r2SCAN+rVV10 predicts that C10H16Li4N2O10 (P-1) has a minimum oxygen–hydrogen bond distance d_min of 0.97 Å, a minimum carbon–hydrogen bond distance d_min of 1.09 Å, a minimum carbon–oxygen bond distance d_min of 1.25 Å, a minimum carbon–nitrogen bond distance d_min of 1.46 Å and a minimum lithium–oxygen bond distance d_min of 1.88 Å.

r2SCAN+rVV10 gives CaAu₂GeSe₂S₂ (C2, #5) an effective mass of holes in the b direction of 0.39 m₀, a hole effective mass mh* at 7° from the (100) normal of 0.52 m₀ and a hole mass 7° off the c-axis of 2.1 m₀.

r2SCAN meta-GGA gives BaMg5Sn2 (Immm) a colour parameter L* of 81, a CIELAB a* (+ red, − green) of 2, a colour coordinate b* of -4 and a chroma (C*ab) of 4.

r2SCAN+rVV10 shifted to the HSE06 gap predicts that Cs₂KGaI₄ (P2/m, #10) has a RI at 589 nm (38° from the c axis) of 1.95, a n(589 nm) at 19° from the a axis of 1.96 and a refractive index nb at 589 nm of 1.97.

r2SCAN meta-GGA gives BaCaSiO₄ (P2₁/m, #11) a Ca NQCC (absolute value) of 1.91 MHz, a position of the highest-frequency peak in the calcium NQR spectrum of 0.373 MHz, a principal EFG component Vzz at the Si site of 0.92 ×10²¹ V/m² and a quadrupole asymmetry parameter for silicon of 0.74.

r2SCAN meta-GGA gives Rh₂TiGe (I4/mmm, #139) an interband imaginary permittivity ε″ at 3 eV of 28 and an interband imaginary permittivity ε″ at 5 eV of 10.

r2SCAN+rVV10 predicts that Cr₂VTe₆ (C2/m, #12) has a minimum chromium–tellurium bond distance d_min of 2.69 Å and a minimum vanadium–tellurium bond distance d_min of 2.69 Å.

r2SCAN meta-GGA predicts that wadsleyite (Mg₂SiO₄) has an energy spacing of the two uppermost valence bands of 0.07 eV.

r2SCAN+rVV10 predicts that zero-dimensional perovskite Cs₄SnBr₆ has a bulk modulus K of 14 GPa.

r2SCAN + spin-orbit coupling predicts that CsK2TlBr6 (R3) has a spin-splitting energy ΔE (VB) of 26 meV, a valence-band spin-splitting constant of 0.16 eV Å and a spin splitting of the conduction band of 0.00 meV.

r2SCAN meta-GGA gives ordered Hf₀.₂₅Zr₀.₇₅Sb₀.₅P₀.₅ (P3m1, #156) an elastic tensor component C11 of 187 GPa, an elastic tensor component C12 of 75.8 GPa, an elastic tensor component C13 of 93.0 GPa, an elastic tensor component C33 of 210 GPa, an elastic tensor component C44 of 114 GPa and an elastic tensor component C14 of -0.4 GPa.

r2SCAN meta-GGA gives La₆RhAl₂ (P-62m, #189) an atomic volume of 30 Å³/atom.